Simulation summary

With r2SCAN, we obtain for a Ga atom (with a share of the trapped electrons; neighbours O at 1.86, 1.97, 1.99 and 1.99 Å; nearest metal In at 2.78 Å; 1.85 Å from the defect) at an O vacancy (charge 0; the missing O was bonded to 2 In and 1 Ga; nearest metals In at 1.6 Å, Ga at 1.9 Å, In at 2.0 Å, Ga at 3.2 Å and Ga at 3.2 Å) in In-Ga-Zn oxide (amorphous, 1:3:2 metal atomic ratio) (remark: not checked against measurements; a learned potential made the glass; with the core hole its sign may differ) an initial-state Ga 1s binding-energy shift (relative to its element's mean in the defect-free film) of 0.80 eV and an initial-state Ga 1s binding-energy shift (relative to the same atom without the defect) of 0.59 eV.
Calculations on tetrakis(tert-butoxo)hafnium adsorbed on a full inhibitor layer of bis(dimethylamino)dimethylsilane (bound by SiMe2(NMe2)2 → SiC6H17N2* + ½ H2; 1.9 per nm²) on bare Ru(0001) (1.57 nm² cell) with transition-state theory on r2SCAN+rVV10 (remark: not checked against measurements; with estimated vibrations) yield a Arrhenius activation energy of molecular desorption (250 °C) of 0.82 eV, a log10 of the prefactor of molecular desorption in s⁻¹ (250 °C) of 20.8, a log10 of the rate constant of molecular desorption in s⁻¹ (150 °C) of 11.0 and a log10 of the rate constant of molecular desorption in s⁻¹ (250 °C) of 12.9.
With rev-vdW-DF2, we obtain for SiICH3* decomposition to CH3* and SiI* over the Si-terminated (210) facet of TiSi (lattice parameters ordered b < c < a) (remark: this method missed its lab check) an activation barrier from the adsorbed reactant of 1.19 eV.
Calculations on the reaction OH* + OctSH → C8H17S* + H2O (OctSH = 1-octanethiol) on amorphous Al2O3 with 7.2 OH per nm² (2.22 nm² cell) with ωB97M-V//r2SCAN+rVV10 (remark: not checked against measurements; one patch of a glass that a learned potential made; the slab has a lower form) yield a reaction energy (from the separated reactants to the adsorbed products) of -0.53 eV, a reaction energy (from the separated reactants to the separated products) of -0.12 eV, a reaction energy (from the separated reactants to the separated products, with the surface annealed) of -0.26 eV and a desorption energy of the gaseous product of 0.41 eV.
Calculations on the reaction Si-O + NH3 → Si-NH2 + H-O of one molecule with one Si-O bond in CH2-bridged OSG (SiCOH) with CH2 at 25% of the bridging sites (modeled as Si32C16O48H32) (a single 1.62 Å bond, picked for its low product energy, between the attacked Si (bound to 4 O) and the leaving O (bound to 2 Si, bond angle 131°)) with rev-vdW-DF2 on r2SCAN+rVV10 geometries (remark: not checked against measurements; the glass is a bond-switching model) yield an energy of the molecule beside the bond before it reacts (relative to the free gas and the empty glass) of -0.46 eV.
Calculations on the reaction Si-O + NH3 → Si-NH2 + H-O of one molecule with one Si-O bond in bond-switching model of amorphous SiO2 at normal density (lowest of all such bonds tested) with rev-vdW-DF2 on r2SCAN+rVV10 geometries (remark: the same calculation in r2SCAN+rVV10 missed its lab check on reaction energies; the glass is a bond-switching model) yield a reaction energy (from the free gas and the empty glass, negative if favourable) of -0.25 eV.
Calculations on the F_i–Ge_Si pair in diamond cubic silicon (C3v-symmetric defect, net charge -1) with r2SCAN (remark: may depend on the cell's size and k-points) yield a bond length F-Si (at the defect) of 1.875 Å and a net spin moment of 0 μB.
With PBEsol, we obtain for silicon replacing tantalum at the pure edge (1/2)⟨111⟩ dislocation in tantalum [Im-3m] (1/2⟨111⟩(110) slip system, dislocation line along ⟨112⟩, one defect every 8.0 Å along the dislocation) a distance from Si to its nearest atom (at the core) of 2.53 Å, a Löwdin charge of Si (at the core) of -0.26 e, a distance of its best site from the core's centre of 0.8 Å and an excess Voronoi volume of its best site in the clean core of -2.7 %.